Relaxed structures from a DFT study of these cases:
- C on O's site with added H near the interface of amorphous SiO2 on amorphous InGaZnO4
- C on O's site near the interface of amorphous SiO2 on amorphous InGaZnO4

They can include metastable forms and reference structures, such as a clean host or a free molecule. Learned potentials proposed many of the starting structures, and made any amorphous part.

A periodic cell (CGa20HIn20O149Si35Zn20, charge +4, net moment 1 μB), relaxed in r2SCAN:
246
Lattice="11 0 0 0 11 0 0 0 26.3236" pbc="T T T"
O 6.93 4.552 0.018
Si 9.351 10.115 0.05
O 7.662 10.033 0.21
O 4.675 10.291 0.18
Zn 8.895 2.111 0.346
O 9.882 0.562 0.39
O 6.74 1.928 0.436
Zn 0.545 5.811 0.371
O 4.659 3.808 0.531
O 1.609 7.498 0.51
O 2.062 2.535 0.592
Ga 6.259 0.18 0.673
O 2.025 10.399 0.757
O 9.668 6.024 0.928
In 5.488 5.825 0.952
O 6.76 7.472 1.141
O 10.077 9.075 1.089
Zn 2.996 3.928 1.764
In 8.783 7.59 1.82
Ga 0.902 8.848 1.768
O 9.129 3.296 1.867
In 1.777 1.075 2.048
O 1.087 4.824 2.087
Zn 4.45 9.531 2.478
O 5.964 10.902 2.456
O 4.239 5.498 2.636
Ga 10.653 3.763 2.706
O 2.597 8.559 2.822
Zn 7.771 2.659 2.962
O 0.618 10.422 3.031
O 10.857 7.645 3.113
O 3.121 2.581 3.193
O 5.949 2.981 3.162
O 3.404 10.996 3.317
O 0.494 2.244 3.356
O 8.15 8.72 3.477
Zn 0.735 6.03 3.646
Zn 3.576 7.072 3.606
O 6.959 5.676 3.671
Zn 7.446 10.483 3.666
Ga 5.449 4.616 3.793
In 4.925 1.329 3.863
O 8.451 1.132 3.982
Ga 2.097 9.957 4.082
O 5.035 8.357 4.155
O 10.176 4.729 4.316
Zn 6.772 7.528 4.296
In 10.482 0.748 4.46
Ga 2.278 2.364 4.83
In 9.801 8.285 4.822
O 2.277 6.253 4.858
O 6.245 0.117 5.194
O 1.538 0.709 5.273
In 8.258 5.142 5.291
O 4.703 4.864 5.471
O 4.021 2.099 5.664
O 7.117 3.441 5.684
O 8.207 7.173 5.742
O 1.831 9.122 5.657
Zn 5.23 9.503 5.734
O 9.898 10.132 5.678
O 1.62 3.717 5.921
In 7.78 1.465 6.102
Zn 10.682 3.818 6.051
O 9.951 2.014 6.17
Ga 2.977 4.969 6.199
O 10.968 7.134 6.248
Ga 1.768 7.442 6.258
Ga 5.514 3.704 6.766
O 3.884 10.364 6.889
In 1.665 10.691 7.085
Ga 4.302 1.126 7.237
O 9.289 4.915 7.287
O 2.946 6.534 7.381
O 5.672 8.34 7.377
O 5.919 1.945 7.496
Ga 9.838 6.707 7.634
Zn 9.618 10.095 7.573
O 3.726 4.018 7.725
O 6.364 5.057 7.83
O 7.66 10.623 7.786
Zn 5.037 6.493 7.894
Ga 7.28 8.788 8.112
O 2.705 1.309 8.235
Zn 10.292 1.878 8.152
O 9.053 8.284 8.22
O 8.367 2.256 8.3
O 0.064 0.082 8.382
O 1.945 8.917 8.502
Ga 2.416 3.087 8.611
Ga 7.774 4.044 8.591
O 0.561 3.315 8.827
In 4.061 9.449 8.807
Ga 6.891 0.998 8.945
O 0.112 6.353 9.012
O 5.096 0.239 9.308
In 2.108 6.999 9.511
O 4.331 7.439 9.612
Ga 10.697 4.708 9.708
O 6.591 3.185 9.893
Zn 0.982 9.955 9.907
O 8.826 4.824 9.99
O 7.013 8.506 9.982
O 3.224 3.047 10.373
O 7.698 0.444 10.547
O 2.814 10.21 10.695
In 3.738 1.023 10.78
Zn 5.024 3.71 10.86
Ga 5.587 7.844 10.887
In 8.488 9.56 11.045
O 10.47 10.189 11.031
O 0.406 4.796 11.431
In 7.651 2.306 11.47
O 1.763 7.821 11.538
O 9.705 2.292 11.552
Ga 8.119 5.545 11.564
O 6.183 6.155 11.639
Zn 1.8 3.455 11.678
O 5.509 1.897 11.91
O 9.014 7.091 11.887
Ga 10.662 0.791 11.962
O 1.338 1.559 12.03
C 5.232 5.288 12.052
O 4.896 8.816 12.211
In 0.15 6.803 12.435
O 7.802 4.113 12.68
H 2.474 6.786 12.668
In 2.893 9.439 12.725
Zn 10.218 3.719 12.752
O 7.734 9.452 12.974
O 3.645 0.698 13.104
O 4.63 5.662 13.097
Si 5.122 1.332 13.427
O 2.708 3.686 13.423
O 2.205 6.296 13.488
O 9.985 0.013 13.571
O 10.195 5.412 13.744
Zn 8.633 7.885 13.734
O 6.093 0.104 13.84
O 10.563 8.347 13.788
Ga 5.864 9.209 13.758
O 1.416 10.309 13.944
Si 3.204 5.092 13.993
Zn 8.039 0.073 14.13
In 1.913 1.613 14.115
O 10.95 2.641 14.26
Si 10.904 9.845 14.297
O 5.231 2.561 14.427
O 8.308 1.984 14.462
O 6.777 7.798 14.594
O 4.115 9.163 14.612
In 6.955 3.579 14.691
Si 9.692 2.447 15.242
Si 9.869 5.409 15.326
O 3.555 5.336 15.509
O 6.408 5.301 15.456
O 8.754 6.581 15.564
O 9.159 3.961 15.696
Si 7.098 6.694 15.751
O 10.434 9.909 15.85
O 2.292 1.869 16.044
O 0.224 5.591 16.13
Si 4.12 9.555 16.209
O 9.998 1.443 16.439
O 5.485 10.426 16.366
O 8.016 10.749 16.49
O 2.824 10.376 16.67
Si 9.625 10.904 16.834
O 4.544 3.554 17.075
Si 3.712 4.922 17.091
O 4.308 8.264 17.133
O 6.75 7.249 17.202
Si 6.605 0.068 17.319
Si 2.556 0.877 17.275
O 6.379 1.677 17.413
O 2.204 4.817 17.668
Si 0.716 5.45 17.672
O 4.571 5.933 18.016
Si 5.33 7.355 17.994
O 3.873 1.288 18.147
Si 5.045 2.392 18.065
O 0.696 6.962 18.241
O 1.306 0.849 18.281
O 10.659 4.498 18.437
O 9.976 10.653 18.362
O 6.606 10.418 18.783
Si 10.977 0.679 19.168
O 10.122 2.042 19.294
O 5.784 7.984 19.413
O 5.441 3.026 19.491
O 2.685 8.088 19.592
Si 10.393 3.563 19.742
Si 1.226 7.392 19.703
Si 5.941 9.523 19.965
O 4.415 9.929 20.323
O 3.186 4.041 20.396
O 0.243 8.44 20.442
O 1.366 6.03 20.546
O 0.352 0.079 20.597
O 0.72 3.516 20.645
O 9.129 4.133 20.594
Si 4.75 3.833 20.708
O 5.359 5.325 20.903
Si 3.396 8.799 20.873
Si 1.829 4.583 21.071
O 6.775 9.707 21.316
Si 0.688 9.709 21.371
O 2.259 9.556 21.727
O 4.083 7.619 21.755
O 4.923 2.989 22.07
Si 5.069 6.386 22.093
Si 8.821 3.977 22.177
O 7.525 3.062 22.436
O 6.5 7 22.465
O 1.979 4.736 22.666
O 10.178 3.416 22.849
O 8.929 8.042 22.795
O 10.915 9.741 22.764
Si 6.818 10.379 22.806
O 6.125 0.836 22.85
O 8.57 5.408 22.942
Si 6.134 2.432 22.977
O 8.409 10.628 23.063
Si 7.909 6.873 23.191
O 4.436 5.547 23.356
Si 9.474 9.461 23.375
Si 2.985 5.018 23.881
O 6.149 9.448 23.929
Si 10.585 3.418 24.412
O 5.848 2.883 24.515
O 0.738 2.309 24.648
O 3.021 3.616 24.709
O 2.433 6.253 24.805
O 7.673 6.898 24.813
O 2.873 9.042 25.043
O 9.66 9.394 24.97
O 2.975 0.87 25.089
O 9.122 3.16 25.128
O 10.927 4.886 25.06
Si 2.222 2.325 25.303
In 8.758 5.228 25.605
In 6.307 8.405 25.627
Si 2.827 7.546 25.709
Si 3.122 10.435 25.861
Si 5.973 3.244 26.074
O 4.381 7.305 26.219

A periodic cell (CGa20HIn20O149Si35Zn20, charge +3), relaxed in r2SCAN:
246
Lattice="11 0 0 0 11 0 0 0 26.3236" pbc="T T T"
O 6.927 4.543 0.061
Si 9.338 10.086 0.083
O 4.686 10.286 0.122
O 7.649 10.01 0.208
Zn 8.884 2.094 0.346
O 9.861 0.538 0.416
O 6.725 1.907 0.419
Zn 0.518 5.796 0.402
O 4.648 3.794 0.527
O 1.584 7.484 0.525
O 2.08 2.504 0.599
Ga 6.245 0.161 0.672
O 2.035 10.381 0.762
In 5.462 5.813 0.965
O 9.638 6.014 0.961
O 6.725 7.464 1.136
O 10.03 9.05 1.148
Zn 3.001 3.885 1.789
Ga 0.889 8.797 1.814
O 9.112 3.252 1.892
In 8.719 7.559 1.862
In 1.802 1.032 2.057
O 1.081 4.77 2.076
O 5.97 10.857 2.454
Zn 4.496 9.469 2.573
Ga 10.663 3.687 2.705
O 4.253 5.451 2.661
O 2.621 8.52 2.842
Zn 7.777 2.562 2.997
O 10.886 7.595 3.121
O 0.627 10.349 3.058
O 3.123 2.544 3.222
O 5.953 2.941 3.159
O 0.49 2.158 3.33
O 3.421 10.966 3.314
Zn 0.741 5.962 3.646
Zn 3.611 7.037 3.627
O 8.114 8.625 3.569
Zn 7.419 10.401 3.704
Ga 5.46 4.569 3.826
O 6.941 5.674 3.762
In 4.942 1.288 3.899
O 8.443 1.041 4.003
Ga 2.123 9.932 4.108
O 5.051 8.313 4.21
O 10.216 4.663 4.304
In 10.483 0.688 4.482
Zn 6.777 7.476 4.568
O 2.304 6.171 4.839
In 9.841 8.269 4.814
Ga 2.293 2.281 4.865
O 6.229 0.05 5.206
O 1.551 0.618 5.283
In 8.301 5.012 5.255
O 4.696 4.776 5.505
O 4.009 2.003 5.697
O 7.105 3.359 5.678
O 2.006 9.084 5.693
O 9.899 10.083 5.736
O 8.39 7.025 5.808
Zn 5.206 9.45 5.841
O 1.626 3.659 5.906
O 9.992 1.977 6.122
Zn 10.707 3.768 6.087
In 7.778 1.378 6.157
Ga 2.975 4.889 6.231
O 0.002 7.157 6.233
Ga 1.793 7.386 6.18
Ga 5.517 3.629 6.797
O 5.908 8.04 7.09
O 3.986 10.267 7.114
In 1.602 10.621 7.141
Ga 4.268 1.07 7.316
O 9.306 4.824 7.252
O 2.88 6.462 7.384
O 5.895 1.878 7.506
Ga 9.741 6.684 7.51
Zn 9.53 10.042 7.657
O 3.695 3.959 7.774
O 6.344 4.925 7.916
Zn 5.094 6.487 7.947
O 7.548 10.565 7.851
Zn 10.326 1.819 8.14
O 2.607 1.266 8.175
O 8.408 2.15 8.174
Ga 7.196 8.724 8.171
O 8.987 8.21 8.294
O 10.984 0.032 8.387
Ga 7.836 3.917 8.545
O 1.882 9.012 8.55
Ga 2.39 3.007 8.658
O 0.554 3.292 8.849
O 0.137 6.252 8.835
Ga 6.825 0.991 9.058
In 3.929 9.631 9.154
In 2.022 7.06 9.304
O 4.931 0.442 9.529
O 4.201 7.543 9.508
Ga 10.658 4.707 9.686
O 6.761 2.861 9.837
O 8.802 4.763 9.942
O 6.731 8.543 9.982
Zn 0.897 9.687 10.141
O 3.238 3.058 10.406
O 7.67 0.334 10.602
Zn 5.127 3.454 10.562
O 2.719 10.158 10.905
Ga 5.407 7.714 11.019
O 10.348 10.21 11.048
In 8.378 9.408 11.075
In 3.52 1.019 11.161
O 5.975 5.112 11.165
O 1.448 7.849 11.157
H 4.032 5.705 11.273
O 0.413 4.852 11.39
Ga 7.851 5.469 11.428
O 9.773 2.272 11.498
In 7.716 2.161 11.595
Zn 1.841 3.596 11.702
C 4.991 5.937 11.784
O 8.519 7.108 11.78
Ga 10.733 0.789 11.966
O 1.425 1.645 12.05
O 5.585 2.027 12.063
O 4.88 9.036 12.176
In 0.476 6.733 12.596
Zn 10.116 3.8 12.679
O 8.003 4.085 12.676
In 2.877 8.94 12.868
O 4.848 5.632 13.141
O 7.76 9.508 13.067
O 3.649 0.97 13.319
O 2.625 4.084 13.434
O 2.461 6.769 13.415
O 10.087 0.059 13.59
Si 5.186 1.459 13.572
Zn 8.578 7.783 13.634
O 10.232 5.502 13.729
O 10.484 8.31 13.651
Ga 5.896 9.279 13.743
O 6.115 0.177 13.893
Si 3.36 5.48 13.912
O 1.459 10.052 13.854
Zn 8.092 0.11 14.157
In 1.996 2.022 14.173
O 10.959 2.747 14.185
Si 10.924 9.777 14.223
O 8.335 2.037 14.41
O 6.72 7.726 14.505
O 5.316 2.635 14.624
In 6.987 3.746 14.575
O 4.199 9.166 14.674
Si 9.718 2.493 15.183
Si 9.886 5.476 15.313
O 3.633 5.547 15.488
O 8.767 6.642 15.553
O 9.209 4.009 15.661
O 6.509 5.296 15.689
Si 7.105 6.758 15.755
O 10.424 9.856 15.784
O 2.203 2.043 16.138
O 0.235 5.682 16.126
Si 4.157 9.658 16.232
O 10.074 1.447 16.34
O 5.522 10.519 16.4
O 8.053 10.818 16.5
O 2.859 10.533 16.588
Si 9.683 10.915 16.761
Si 3.769 5.064 17.039
O 4.547 3.665 17.076
O 6.745 7.462 17.145
Si 6.65 0.157 17.339
Si 2.58 0.988 17.282
O 4.278 8.435 17.26
O 6.428 1.764 17.441
O 2.259 4.954 17.634
Si 0.752 5.524 17.656
Si 5.082 2.5 18.037
O 4.631 6.048 18
Si 5.356 7.483 17.997
O 3.916 1.387 18.125
O 0.689 7.02 18.27
O 10.057 10.678 18.29
O 1.386 0.875 18.353
O 10.721 4.537 18.423
O 6.639 10.501 18.809
Si 0.004 0.705 19.145
O 10.149 2.074 19.242
O 5.841 8.05 19.437
O 5.471 3.116 19.479
O 2.687 8.13 19.629
Si 10.422 3.59 19.708
Si 1.232 7.426 19.73
Si 5.974 9.591 19.979
O 4.44 9.975 20.347
O 3.192 4.066 20.403
O 0.247 8.46 20.487
O 0.293 0.102 20.599
O 0.729 3.531 20.643
O 9.157 4.149 20.572
O 1.377 6.055 20.563
Si 4.76 3.885 20.701
O 5.338 5.387 20.915
Si 3.403 8.861 20.893
Si 1.833 4.602 21.072
O 6.807 9.768 21.335
Si 0.679 9.753 21.384
O 2.258 9.639 21.725
O 4.077 7.682 21.794
O 4.948 3.029 22.058
Si 5.052 6.436 22.113
Si 8.837 4.003 22.153
O 7.545 3.081 22.417
O 6.49 7.034 22.49
O 1.973 4.739 22.671
O 8.927 8.068 22.818
O 10.915 9.777 22.787
Si 6.827 10.41 22.835
O 6.138 0.87 22.881
O 10.181 3.443 22.855
O 8.571 5.436 22.907
Si 6.152 2.469 22.971
O 8.412 10.648 23.138
Si 7.908 6.89 23.195
O 4.417 5.58 23.368
Si 9.483 9.476 23.414
Si 2.976 5.018 23.888
O 6.138 9.461 23.932
Si 10.571 3.43 24.42
O 5.871 2.938 24.506
O 0.724 2.325 24.667
O 3.017 3.608 24.706
O 2.408 6.238 24.823
O 7.666 6.893 24.819
O 2.851 9.025 25.047
O 9.69 9.374 25.006
O 2.95 0.855 25.073
O 9.109 3.16 25.136
O 10.899 4.899 25.076
Si 2.217 2.317 25.307
In 8.739 5.23 25.625
In 6.274 8.404 25.625
Si 2.801 7.534 25.723
Si 3.118 10.424 25.855
Si 5.972 3.241 26.08
O 4.355 7.29 26.229

A periodic cell (CGa20HIn20O149Si35Zn20, charge +3), relaxed in r2SCAN:
246
Lattice="11 0 0 0 11 0 0 0 26.3236" pbc="T T T"
Si 9.309 10.103 0.092
O 7.616 10.003 0.204
O 4.701 10.297 0.158
O 9.801 0.56 0.431
O 6.741 1.919 0.473
Zn 8.866 2.148 0.522
Zn 0.476 5.826 0.49
O 1.564 7.506 0.506
O 4.652 3.768 0.593
Ga 6.263 0.181 0.731
O 2.129 2.547 0.715
O 2.028 10.428 0.817
In 5.418 5.82 0.89
O 9.58 6.053 0.974
O 6.666 7.481 1.138
O 10.009 9.07 1.163
Ga 0.9 8.815 1.827
Zn 3.028 3.92 1.922
In 8.649 7.591 1.881
O 9.104 3.293 2.066
In 1.85 1.066 2.158
O 1.101 4.815 2.154
O 6.015 10.879 2.511
Zn 4.558 9.489 2.604
O 4.314 5.489 2.666
Ga 10.701 3.722 2.799
O 2.672 8.538 2.818
O 10.948 7.602 3.101
O 5.999 2.954 3.196
O 0.673 10.338 3.161
O 3.459 0.02 3.322
Zn 7.844 2.59 3.267
O 0.5 2.16 3.369
O 3.172 2.608 3.405
O 8.132 8.622 3.635
Zn 3.675 7.074 3.656
Ga 5.563 4.625 3.792
Zn 0.823 6.016 3.76
Zn 7.412 10.389 3.804
O 7.023 5.752 3.901
In 4.992 1.312 3.987
O 8.504 0.986 4.137
Ga 2.214 9.912 4.109
O 5.092 8.352 4.229
O 10.311 4.707 4.402
In 10.581 0.72 4.589
Zn 6.805 7.532 4.769
In 9.923 8.31 4.774
O 2.388 6.282 4.918
Ga 2.447 2.295 5.076
O 6.2 0.024 5.281
O 1.637 0.657 5.428
In 8.39 5.071 5.378
O 4.767 4.73 5.454
O 7.259 3.332 5.633
O 2.576 9.169 5.717
O 10.056 10.074 5.769
O 4.12 1.91 5.902
O 8.566 7.088 5.911
Zn 5.038 9.467 5.894
O 1.77 3.697 6.089
Zn 10.829 3.816 6.146
In 7.881 1.355 6.231
O 10.06 2.025 6.217
Ga 3.096 5.023 6.229
O 0.171 7.26 6.176
Ga 1.939 7.589 6.339
Ga 5.638 3.667 6.758
O 6.107 8.07 6.942
O 9.52 4.917 7.314
In 1.985 10.668 7.255
O 3.063 6.546 7.407
Ga 9.928 6.808 7.486
O 4.207 10.243 7.54
Ga 4.516 1.075 7.595
O 6.108 1.974 7.555
O 6.547 5.039 7.731
Zn 9.857 10.101 7.68
O 3.906 4.095 7.776
O 7.83 10.755 7.8
Ga 7.417 8.878 7.944
Zn 5.268 6.561 7.962
Zn 10.453 1.918 8.194
O 9.167 8.334 8.312
O 1.587 8.845 8.252
O 0.262 0.183 8.421
O 2.835 1.409 8.444
O 8.55 2.328 8.366
Ga 2.55 3.232 8.62
Ga 7.893 4.075 8.62
O 0.709 3.386 8.862
O 0.291 6.379 8.881
Ga 7.059 1.23 9.123
In 2.179 7.188 9.319
O 5.188 0.67 9.63
Ga 10.743 4.794 9.595
O 4.3 7.468 9.551
In 4.781 9.602 9.601
O 6.778 8.845 9.701
O 6.746 3.159 9.929
O 8.915 4.951 9.918
Zn 0.944 9.797 9.879
O 3.31 3.312 10.455
O 2.865 10.188 10.598
O 7.814 0.509 10.683
In 3.356 1.194 10.739
Zn 5.234 3.899 10.922
O 6.195 5.793 10.944
In 8.391 9.47 10.915
O 10.39 10.171 10.902
O 0.433 4.931 11.338
Ga 4.935 7.072 11.293
O 1.623 7.983 11.279
O 9.838 2.434 11.374
H 3.003 5.441 11.377
Ga 7.981 5.701 11.36
In 7.802 2.391 11.6
Ga 10.609 0.819 11.724
Zn 1.72 3.517 11.651
O 8.983 7.214 11.738
O 1.351 1.543 11.799
O 4.918 8.829 11.93
C 3.574 5.957 12.18
O 5.794 2.408 12.285
In 0.174 6.891 12.283
O 8.023 4.317 12.637
In 2.846 9.343 12.596
Zn 10.183 3.889 12.666
O 3.652 0.931 12.908
O 4.352 4.941 12.891
O 7.716 9.45 12.919
O 2.622 6.314 13.203
O 9.951 0.077 13.378
Si 5.103 1.455 13.457
Ga 5.845 9.239 13.534
O 2.213 3.673 13.571
Zn 8.62 7.874 13.626
O 6.019 0.128 13.656
O 10.386 5.552 13.716
O 10.571 8.404 13.668
O 1.393 10.358 13.769
Zn 7.982 0.122 13.941
In 1.795 1.598 14.023
Si 3.109 4.906 14.038
O 10.81 2.605 14.086
Si 10.858 9.924 14.128
O 8.173 2.053 14.227
In 6.715 3.664 14.32
O 6.571 7.686 14.32
O 4.071 9.207 14.418
O 5.081 2.454 14.703
Si 9.541 2.506 15.059
Si 9.811 5.475 15.221
O 8.625 6.623 15.321
O 6.303 5.252 15.402
O 9.082 4.03 15.491
O 3.379 5.283 15.54
Si 6.95 6.684 15.545
O 10.384 10.035 15.681
O 2.145 1.848 15.972
Si 4.058 9.568 16.038
O 0.036 5.66 16.21
O 5.419 10.429 16.234
O 9.803 1.536 16.305
O 7.926 10.759 16.371
O 2.75 10.373 16.494
Si 9.53 10.977 16.689
O 6.633 7.291 16.991
O 4.207 8.27 16.963
Si 3.566 4.923 17.13
Si 6.523 0.072 17.212
Si 2.471 0.844 17.173
O 4.385 3.561 17.172
O 6.287 1.667 17.376
O 2.06 4.844 17.717
Si 0.559 5.454 17.725
Si 5.243 7.384 17.842
Si 4.951 2.348 18.046
O 4.461 5.982 17.958
O 3.791 1.221 18.055
O 1.242 0.779 18.209
O 9.888 10.679 18.211
O 0.55 6.952 18.325
O 10.536 4.48 18.504
O 6.531 10.406 18.675
Si 10.907 0.622 19.087
O 10.084 1.997 19.285
O 5.721 7.998 19.263
O 5.362 2.908 19.506
O 2.601 8.076 19.582
Si 10.32 3.507 19.787
Si 1.167 7.338 19.758
Si 5.885 9.517 19.869
O 4.361 9.912 20.259
O 3.124 3.909 20.418
O 0.262 10.966 20.498
O 1.39 5.965 20.56
O 0.187 8.336 20.56
O 0.649 3.468 20.686
Si 4.698 3.754 20.712
O 9.076 4.038 20.692
Si 3.351 8.791 20.839
O 5.261 5.273 20.858
Si 1.792 4.505 21.094
O 6.726 9.698 21.224
Si 0.637 9.671 21.379
O 4.08 7.615 21.698
O 2.221 9.555 21.706
Si 5.034 6.355 22.047
O 4.92 2.967 22.099
Si 8.802 3.924 22.284
O 6.501 6.918 22.377
O 7.514 3.006 22.563
O 1.952 4.664 22.687
Si 6.767 10.322 22.745
O 6.078 0.782 22.84
O 8.915 8.003 22.837
O 10.872 9.766 22.776
Si 6.097 2.374 23.027
O 10.162 3.39 22.974
O 8.547 5.374 23.022
O 8.352 10.57 23.035
Si 7.861 6.85 23.203
O 4.394 5.552 23.331
Si 9.44 9.441 23.401
O 6.104 9.343 23.83
Si 2.944 5.046 23.889
Si 10.576 3.433 24.539
O 5.77 2.797 24.564
O 2.374 6.337 24.717
O 0.745 2.349 24.798
O 2.993 3.696 24.803
O 7.572 6.901 24.814
O 9.641 9.407 24.997
O 10.908 4.926 25.136
O 2.831 9.096 25.076
O 2.986 0.922 25.165
O 9.131 3.176 25.28
Si 2.244 2.378 25.419
In 8.716 5.265 25.622
In 6.222 8.444 25.622
Si 2.764 7.577 25.689
Si 3.12 10.471 25.917
Si 5.952 3.209 26.111
O 4.319 7.298 26.175
O 6.882 4.551 26.305

A periodic cell (CGa20HIn20O149Si35Zn20, charge +2, net moment 1 μB), relaxed in r2SCAN:
246
Lattice="11 0 0 0 11 0 0 0 26.3236" pbc="T T T"
O 6.874 4.55 0.02
Si 9.32 10.111 0.104
O 7.623 9.986 0.187
O 4.706 10.295 0.175
O 6.713 1.907 0.436
O 9.763 0.572 0.491
Zn 0.471 5.809 0.528
O 1.564 7.492 0.536
Zn 8.835 2.167 0.618
O 4.631 3.775 0.598
Ga 6.28 0.169 0.747
O 2.144 2.515 0.744
In 5.411 5.821 0.916
O 2.043 10.409 0.851
O 9.572 6.054 0.992
O 6.63 7.506 1.177
O 10.017 9.062 1.167
In 8.633 7.596 1.875
Ga 0.933 8.793 1.862
Zn 3.048 3.891 1.959
In 1.921 1.037 2.207
O 9.11 3.298 2.16
O 1.13 4.785 2.161
O 6.077 10.828 2.527
O 4.35 5.454 2.698
Zn 4.637 9.425 2.657
Ga 10.748 3.68 2.832
O 2.748 8.497 2.842
O 0.007 7.572 3.108
O 6.026 2.894 3.172
O 0.737 10.274 3.212
O 3.53 10.977 3.346
O 0.524 2.1 3.364
O 3.195 2.569 3.448
Zn 7.899 2.616 3.449
Zn 3.731 7.035 3.719
O 8.176 8.584 3.651
Ga 5.631 4.575 3.777
Zn 0.894 5.997 3.78
Zn 7.473 10.352 3.836
O 7.082 5.72 3.895
In 5.08 1.247 4.026
O 8.573 0.928 4.169
Ga 2.296 9.861 4.151
O 5.162 8.292 4.282
O 10.43 4.673 4.442
In 10.65 0.661 4.614
Zn 6.871 7.484 4.828
In 9.971 8.29 4.773
O 2.452 6.218 4.951
Ga 2.547 2.209 5.138
O 6.278 10.936 5.33
O 1.708 0.573 5.45
O 4.853 4.649 5.444
In 8.482 5.056 5.363
O 7.412 3.274 5.503
O 2.705 9.086 5.745
O 10.066 10.039 5.812
O 4.199 1.78 5.928
O 8.622 7.061 5.917
Zn 5.086 9.382 5.963
O 10.174 2.005 6.203
O 1.913 3.587 6.243
Zn 10.946 3.799 6.185
O 0.185 7.238 6.165
In 8.002 1.323 6.261
Ga 3.221 5.001 6.273
Ga 1.946 7.549 6.407
Ga 5.769 3.663 6.761
O 6.249 8.05 7.009
O 9.577 4.869 7.287
In 2.153 10.605 7.293
O 6.283 2.003 7.499
O 2.881 6.379 7.473
Ga 9.965 6.778 7.511
O 6.792 4.987 7.637
O 4.338 10.217 7.625
Ga 4.716 1.047 7.652
Zn 10.06 10.007 7.739
O 4.081 4.012 7.792
Ga 7.479 9.02 7.944
O 8.024 10.828 7.879
Zn 10.617 1.854 8.152
O 1.606 8.775 8.204
O 0.433 0.153 8.434
O 2.951 1.346 8.433
O 8.752 2.284 8.402
Ga 2.579 3.169 8.411
Zn 5.895 6.595 8.359
O 9.179 8.319 8.361
Ga 8.129 4.049 8.56
O 0.772 3.366 8.797
O 0.263 6.346 8.877
Ga 7.372 1.197 9.254
In 2.187 7.114 9.324
O 4.286 7.521 9.515
O 5.437 0.788 9.595
Ga 10.886 4.74 9.676
O 6.8 9.142 9.672
In 4.78 9.689 9.743
O 6.942 3.16 9.866
Zn 1.006 9.663 9.945
O 9.053 4.899 9.961
Zn 5.171 2.744 10.331
O 3.279 3.165 10.315
O 6.575 6.411 10.293
O 2.914 10.147 10.659
O 10.357 10.174 10.73
In 2.776 1.168 10.796
In 8.517 9.246 10.848
O 8.143 0.688 10.982
Ga 5.022 6.955 11.131
Ga 8.038 5.838 11.226
O 1.515 8.015 11.162
O 0.802 5.055 11.269
O 9.948 2.696 11.415
Ga 10.308 0.859 11.558
Zn 2.632 4.443 11.593
In 7.928 2.813 11.702
O 9.107 7.263 11.685
H 5.272 4.576 11.797
O 1.089 1.407 11.899
O 4.79 8.58 12.024
C 4.528 5.314 12.105
O 5.833 2.353 12.161
In 0.225 6.888 12.381
O 7.553 4.694 12.598
Zn 0.032 3.781 12.687
O 7.576 9.333 12.725
O 3.568 1.184 12.839
In 2.733 8.912 12.781
Zn 7.847 0.239 13.176
O 9.862 0.053 13.257
Si 5.091 1.486 13.347
O 5.899 0.071 13.48
O 2.153 4.188 13.495
O 4.45 5.34 13.453
O 2.199 6.86 13.489
Ga 5.781 9.183 13.54
O 10.31 5.446 13.624
Zn 8.548 7.89 13.626
O 10.452 8.409 13.666
O 1.335 10.25 13.777
O 8.148 2.13 13.923
In 1.742 1.48 13.952
Si 2.875 5.516 14.12
Si 10.756 9.939 14.079
O 10.864 2.555 14.189
In 6.593 3.824 14.345
O 6.627 7.766 14.462
O 4.048 9.212 14.493
O 5.191 2.404 14.649
Si 9.436 2.477 14.919
Si 9.767 5.402 15.148
O 8.961 3.995 15.372
O 8.653 6.606 15.351
O 6.318 5.312 15.609
O 10.261 10.09 15.617
O 3.202 5.63 15.668
Si 6.997 6.734 15.672
O 2.247 1.875 15.83
Si 4.026 9.629 16.095
O 9.54 1.544 16.213
O 0.001 5.511 16.159
O 5.324 10.573 16.247
O 2.693 10.402 16.559
O 7.816 10.678 16.57
Si 9.399 10.986 16.656
O 4.24 8.358 17.046
Si 2.457 0.938 17.105
O 4.342 3.687 17.071
O 6.671 7.354 17.117
Si 3.508 5.051 17.157
Si 6.426 0.151 17.27
O 6.251 1.765 17.377
Si 0.505 5.409 17.696
O 2.022 4.844 17.789
Si 5.248 7.44 17.918
O 3.742 1.353 18.017
Si 4.903 2.478 17.973
O 4.43 6.053 18.04
O 1.181 1.016 18.085
O 9.929 10.72 18.143
O 0.47 6.921 18.276
O 10.486 4.459 18.512
O 6.299 10.541 18.759
Si 10.913 0.684 19.008
O 10.021 1.994 19.332
O 5.284 3.044 19.442
O 5.679 8.058 19.353
O 2.505 8.027 19.608
Si 1.041 7.333 19.726
Si 10.286 3.505 19.808
Si 5.752 9.588 19.938
O 4.215 9.9 20.351
O 0.39 10.982 20.366
O 3.091 4.064 20.452
O 0.053 8.373 20.47
O 1.198 5.989 20.6
O 0.63 3.46 20.696
Si 4.663 3.831 20.698
O 9.062 4.061 20.73
O 5.299 5.312 20.897
Si 3.238 8.732 20.884
Si 1.716 4.557 21.116
Si 0.547 9.685 21.302
O 6.613 9.77 21.284
O 4 7.577 21.738
O 2.083 9.438 21.764
O 4.889 2.986 22.055
Si 5.002 6.362 22.093
Si 8.771 3.935 22.315
O 6.445 6.959 22.47
O 7.478 3.016 22.574
O 10.706 9.892 22.64
O 1.882 4.697 22.712
Si 6.646 10.354 22.813
O 5.98 0.822 22.914
O 8.867 8.034 22.88
Si 6.041 2.418 23.03
O 10.118 3.388 23.021
O 8.507 5.389 23.056
O 8.221 10.587 23.145
Si 7.829 6.868 23.253
O 4.355 5.522 23.35
Si 9.371 9.495 23.409
Si 2.898 5.035 23.907
O 5.965 9.365 23.876
O 5.724 2.884 24.555
Si 10.548 3.413 24.585
O 2.349 6.325 24.748
O 0.713 2.324 24.842
O 2.946 3.676 24.807
O 7.566 6.919 24.868
O 9.704 9.478 24.987
O 2.824 9.083 25.103
O 2.967 0.901 25.179
O 10.893 4.908 25.17
O 9.111 3.162 25.341
Si 2.221 2.354 25.446
In 8.705 5.258 25.649
Si 2.753 7.564 25.713
In 6.18 8.453 25.651
Si 3.124 10.457 25.942
Si 5.931 3.218 26.117
O 4.308 7.279 26.187
